When Au2 Ba1 Mg1 (R3̄m) is calculated with HSE06, the lowest zone-center optical phonon frequency (negative if imaginary) is 64.61 1/cm. When Na2Mg2SbAs (P4/nmm) (2 + 2 superlattice) is calculated with PBEsol, the compression modulus is 32 GPa. When Al2 Ca1 F2 O8 Si2 Sr1 (C2) (-2.25% biaxial (010) strain at constant perpendicular cell length) is calculated with GW (G0W0 from r2SCAN), the calculated smallest direct gap is 8.543 eV. When Hf1 O4 Sn1 (Cmmm) (-2.25% biaxial (100) strain at constant perpendicular cell length) is calculated with HSE06+BSE, the n(589 nm) with excitonic effects is 2.053. When Ag3 Au3 Fr2 S4 (P1̄) is calculated with BEEF-vdW (remark: doubtful: the cell and its end members may not have kept one structure), the E_mix (ref. FrAg₃S₂ and FrAu₃S₂, both P3̄m1) is -8.580 meV atom⁻¹. When ScAl2CNO (R-3m) is calculated with GW (G0W0 from r2SCAN), the calculated energy band gap is 1.4 eV. When Ta2VN3 (Cm) (on the lattice of Ta2NbN3) is calculated with HSE06, the calculated energy band gap is 0.0 eV. We ran r2SCAN on Sr4HfGe3O12 (P-1) (on the lattice of Ca4HfGe3O12) and found that its static dielectric constant κ is 18. We ran N12 on IrPtAl2 (Cmmm) and found that its DOS within ~0.2 eV of E_F is 0.238 states/eV per atom and its average v_F is 9.080 10⁵ m/s. We ran MACE-MPA-0 (machine-learned potential) on K1 Li1 O2 Zn1 (P3m1) and found that its average volume per atom is 13 A^3/atom. We ran WC on ThTeF2 (Pmmn) (-2.4% uniaxial strain along [001]) and found that its calculated smallest direct gap is 1.301 eV. When Ba1 Cu2 Ge1 S3 Se1 (P1) is calculated with rVV10, the electron effective mass is 0.46 m₀. We ran rVV10 on 2H-tantalum disulfide ((0001) biaxial strain, ε = -3%) and found that its calculated energy band gap is 0.0 eV. We ran HSE06 on Co3 Pt1 Sr2 (R3̄m) and found that its calculated energy band gap is 0.0 eV. We ran rSCAN on Co1 Ge1 V1 (P6₃/mmc) ((0001) biaxial strain, ε = -2.4%) (remark: doubtful: the average over energy may be far from the value at the Fermi level itself, and can even change the other way) and found that its DOS within ~0.2 eV of E_F is 0.941 states/eV per atom. When Cd4S3Te (P-4m2) is calculated with HSE06, the calculated smallest direct gap is 1.416 eV. When S2 Se1 Te3 Zn6 (P1) is calculated with HSE06, the average volume per atom is 25 A^3/atom. We ran r2SCAN on Al2 Cu2 S1 Se3 (Pm) and found that its direction-averaged optical dielectric constant is 4.636 and its orientationally averaged refractive index in the long-wavelength limit is 2.153. We ran PBEsol on Ag1 Sr2 (I4/mmm) and found that its room-temperature resistivity is 21 μΩ·cm. When Bi2 In2 O1 S5 (P1) is calculated with MACE-MPA-0 (machine-learned potential), the compression modulus is 48 GPa. When Ge1 S4 V1 (I4₁md) is calculated with r2SCAN, the formation energy is -0.5 eV atom⁻¹. When Cd4 Mg1 Se5 Te1 Zn1 (Cm) is calculated with PBEsol, the lowest zone-center optical phonon frequency (negative if imaginary) is 33.10 1/cm. We ran HSE06 on Cd1 O2 Sr1 (R3̄m) and found that its calculated energy band gap is 3.2 eV. We ran HSE06 on KRb3H4Po4 (Imm2) (remark: doubtful) and found that its calculated smallest direct gap is 0.632 eV. We ran r2SCAN on Cu1 Si1 (Immm) (external pressure of 10 GPa) (remark: doubtful) and found that its average v_F is 8.411 10⁵ m/s. When B1 S3 Sc4 (Cmmm) is calculated with r2SCAN+rVV10, the DOS within ~0.2 eV of E_F is 0.245 states/eV per atom. When Al4 Au1 Pd2 (Cmmm) is calculated with rev-vdW-DF2, the formation energy is -0.6 eV atom⁻¹. Experimentally, HfO2 (phase not stated) has a formation enthalpy of -1120 kJ/mol (298 K). When HfO₂ (hafnium oxide) (Pbcn) is calculated with MACE-MPA-0 (machine-learned potential), the formation energy is -3.7 eV atom⁻¹. We ran HSE06 on Be1 O2 Rb2 (I4/mmm) (in the unit cell of K₂BeO₂) and found that its calculated energy band gap is 4.5 eV. We ran BEEF-vdW on VTiSiC3 (P3m1) (at 6 GPa) and found that its average volume per atom is 11 A^3/atom. We ran PET-MAD-S 1.6 (machine-learned potential) on CdZn3S3Te (P3m1) (+0.75% uniaxial strain along [1-100]) (remark: without LO-TO splitting) and found that its ω_max(Γ) is 331 1/cm. We ran r2SCAN on Mg2 Pb1 Se4 (I4̄2m) and found that its formation energy is -0.9 eV atom⁻¹.